Computed values

Calculations on β-LiAl in Fd-3m with RPBE yield an average DOS within approximately ±0.2 eV of the Fermi level of 0.182 states/eV per atom and an average v_F of 5.435 10⁵ m/s.

With DFT-PBE, we obtain for Ba2TiPbO6 in Fm-3m (remark: doubtful) a relative permittivity ε_r (electronic contribution, averaged over directions) of 6.345.